| Compound | System | Method | Remark | Result |
|---|---|---|---|---|
| amorphous 4:2:3 indium-gallium-zinc oxide | O atom (bonded to 2 In, 1 Ga and 1 Zn; 2.64 Å from the defect) at an O vacancy (charge +2; the missing O was bonded to 2 In, 1 Ga and 1 Zn; nearest metals Zn at 2.0 Å, In at 2.2 Å, Ga at 2.3 Å, In at 2.6 Å and Zn at 3.1 Å) | HSE06 on r²SCAN geometries | such values missed their lab check; a learned potential made the glass; the sign means little, as η is near 1 | ¹⁷O quadrupole coupling C_Q (eQV_zz/h) -1.62 MHz |
| cubic In₂O₃ | substitutional fluorine impurity at the oxygen site | r²SCAN with HSE06 band edges + a hydrogenic model with r²SCAN's band mass | the host's gap may be too narrow; this method missed its lab check | E(+1/0) - E_VBM 2.58 eV; E_CBM - E(+1/0) 0.03 eV |
| dissociative electron capture by gaseous Fe(CO)₃(N₂) to form the Fe(CO)₂(N₂)⁻ anion and neutral CO | - | ωB97M-V//ωB97X-D3(BJ) | not checked against measurements; the double hybrid and the other functionals disagree; spin-contaminated | thermodynamic threshold (T = 0 K) 0.28 eV |
| clean Cu(111) surface | reaction HfCp(NMe2)3 → Hf(C5H5)(NMe2)2* + NMe2* (HfCp(NMe2)3 = (cyclopentadienyl)tris(dimethylamido)hafnium) at a full inhibitor layer of methanesulfonic acid (bound by MeSO3H → CH3SO3* + ½ H2; 5.4 per nm²), 1.48 nm² supercell | optB88-vdW//r²SCAN+rVV10 | not checked against measurements; a surface atom is drawn up, over an unknown barrier; includes a rearrangement of the surface; the inhibitors move aside, over an unknown barrier; the reference layer relaxed to a lower form | reaction energy from the separated reactants to the adsorbed products -0.11 eV |
| unsupported (101) nanosheet comprising 8 cationic layers of t-Hf₀.₅Zr₀.₅O₂ (P42/nmc) | 4 O replaced (2 F for each) per 45 Å² surface cell per side, layer-by-layer Hf/Zr ordering, indices of the 3.6 × 3.6 × 5.2 Å bulk cell | one-shot HSE06 on r²SCAN+rVV10 orbitals and geometries | not checked against measurements | bulk energy of the parent phase with respect to monoclinic P21/c bulk 125.9 meV per cation |
| amorphous indium zinc oxide with an atomic In:Zn ratio of 1:2 | 13 O atoms (those within 4 Å of the defect) at an O vacancy holding one H (charge +1; as H on metal; the missing O was bonded to 3 In and 1 Zn; nearest metals Zn at 2.1 Å, In at 2.1 Å, In at 2.6 Å, In at 3.1 Å and In at 3.2 Å) | r2SCAN | not checked against measurements; a learned potential made the glass; without the cell's charged background, about 0.2 eV higher per unit of positive charge | average O 1s XPS binding-energy shift (initial-state approximation, referenced to the same atoms without the defect) 0.09 eV |
| alpha-Ga₂O₃ | gallium monovacancy (V_Ga), q = -3, without phonon-carrier scattering, orientational average | PBEsol (partly with r²SCAN force constants) + T-matrix and Boltzmann transport | the same calculation in r2SCAN missed its lab check on dopants that give free carriers; the defect's scattering is probably a little low; the change in the bonds probably reaches beyond the atoms calculated; a lower structure may have been missed; this charge state may not be the stable one | n_defect for a 10% reduction in κL at 300 K 4.3e+19 cm^-3; n_defect for a 50% reduction in κL at 300 K 7.1e+20 cm^-3 |
| α-quartz SiO2(0001) with 9.7 geminal silanols per nm² | ordered monolayer of the aminosilane C15H35NOSi (O-H* + R-SiMe2(NMe2) → O-SiMe2R* + HNMe2, R = 11-hydroxyundecyl), 2.44 molecules per nm², 2 per cell | rev-vdW-DF2 | this kind of calculation missed its lab check; such tilts were far too large | average cant angle of the tails, measured from the surface normal 60 deg |